| Crystal | Symmetry | Case | Method | Remark | Result | measured |
|---|---|---|---|---|---|---|
| Ti₂FeIr₂PdZn₂ | No. 115 | - | HSE06 | without LO-TO splitting | ω_max(Γ) 333 cm⁻¹ | - |
| LaHI2 | R3m | - | RS-DDH | - | theoretical electronic band gap 4.24 eV | - |
| CaMgZn2Se4 | Imm2 | - | GLLB-SC | - | harmonic average of the effective mass of holes over crystal directions 0.838 m_0 | - |
| C₄H₈N₁₀O₈ | No. 2 | - | rVV10 | doubtful | conduction-band effective mass 4.46 m_0 | - |
| cubic perovskite SrFeO₃ | No. 221 | (111)-plane biaxial strain: +2% | PBEsol+DMFT | - | largest long-lived d-shell local moment in the paramagnetic state 3.750 μ_B; largest instantaneous d-shell magnetic moment 3.912 μ_B | - |
| AlB2-type VB₂ | - | - | WC | - | electronic DOS in a window of about ±0.2 eV centered on the Fermi energy 0.405 states/eV per atom; mean magnitude of the group velocity on the Fermi surface 4.902 10⁵ m/s | - |
| Cu₂GeP₂ | No. 122 | lattice fixed to that of Cu₂SiP₂ | r2SCAN | - | electronic DOS in a window of about ±0.2 eV centered on the Fermi energy 0.036 states/eV per atom | - |
| cubic perovskite NaNbO₃ | - | at p = 2 GPa | HSE06 | - | theoretical electronic band gap 3.04 eV | NaNbO3 (cubic, Pm-3m) at ambient pressure: optical gap = 3.29 eV (powder, polymerised gel synthesis, UV-visible absorption) |
| ordered PbS₀.₄Se₀.₄Te₀.₂ | No. 12 | - | HSE06 | - | theoretical minimum direct energy gap 0.860 eV | - |
| Ru₂CoPt₄Al | No. 123 | - | r2SCAN | not the ground state | ρ 15.59 g/cm³; average nearest-neighbor distance 2.698 Å; cell parameter a 3.815 Å; c 7.818 Å; Al-site bond length averaged over the 12 nearest neighbours 2.729 Å | - |
| Al₃Ga₃S₆TeSe₂ | No. 8 | (001)-plane biaxial strain: +1% | r2SCAN+rVV10 | - | harmonic average of the effective mass of holes over crystal directions 0.778 m_0 | - |
| Li₂TaO₃ | No. 71 | - | PBEsol | - | atomic volume 9.1 Å3/atom | - |
| Sc8ZrN6 | R-3 | at 1.5 GPa | PBEsol | - | atomic volume 13.7 Å3/atom | - |
| ordered Mo₀.₅W₀.₅O₃ | No. 99 | ε_[110] = -1.6%, uniaxial | PBEsol | - | atomic volume 13.8 Å3/atom | - |
| HfAl₂F₈ | No. 12 | - | PBEsol | - | ρ 4.259 g/cm³; cell parameter a 8.433 Å; cell parameter along the b axis 6.859 Å; c 5.184 Å; lattice angle β of the conventional cell 90.85 deg; Al-site bond length averaged over the 5 nearest neighbours 1.933 Å | - |
| Ta₄NbV₃Fe₄ | No. 10 | - | PET-OMat-S (machine-learned potential) | - | lowest Γ-point phonon frequency excluding acoustic modes (imaginary reported as negative) 78.83 cm⁻¹ | - |